r2SCAN+rVV10 run on ZnC₂O₄ (space group P2₁/c), zinc-site silver, 1 of 4 replaced finished: total magnetization of the cell = 1 μB, maximum spin magnetic moment on a single atom = 0.496 μB
r²SCAN run on β-FeSi₂, silicon-site sulfur (site 2 of 2), 1 of 16 replaced (remark: doubtful) finished: total magnetization of the cell = 2 μB
LDA+U run on inverse spinel CuGa₂O₄ (space group Imma), gallium-site aluminum (4-fold site), 1 of 8 replaced finished: total magnetization of the cell = 4 μB, maximum spin magnetic moment on a single atom = 0.658 μB
r²SCAN run on Cd₄Se₃Te (space group Pm), neutral antisite tellurium on the cadmium sublattice (site 3 of 4), supercell of 32 atoms finished: total magnetization of the cell = 2 μB, maximum spin magnetic moment on a single atom = 0.625 μB
r2SCAN+rVV10 run on antifluorite Mg₂Ge (space group Fm-3m), magnesium-site tantalum, 1 of 32 replaced (remark: doubtful: the moment doesn't fit the electron count, so bands are partly filled on this k-mesh) finished: total magnetization of the cell = 2.288 μB, maximum spin magnetic moment on a single atom = 1.020 μB
HLE17 run on Ni₂VPO₇ (space group Cm), neutral vacant oxygen site (site 1 of 5), supercell of 33 atoms (remark: doubtful: the moment doesn't fit the electron count, so bands are partly filled on this k-mesh) finished: total magnetization of the cell = 11.4 μB, maximum spin magnetic moment on a single atom = 1.616 μB
PBEsol run on barium lanthanum sulfide (BaLa₂S₄) (space group I-42d), sulfur-site antimony, 1 of 16 replaced (remark: doubtful) finished: total magnetization of the cell = 0.107 μB, maximum spin magnetic moment on a single atom = 0.033 μB
PBEsol+SOC run on As₂Se₅ (space group Fdd2), selenium-site phosphorus (next to 1 As and 1 Se), 1 of 20 replaced (remark: doubtful) finished: total magnetization of the cell = 1.001 μB, maximum spin magnetic moment on a single atom = 0.271 μB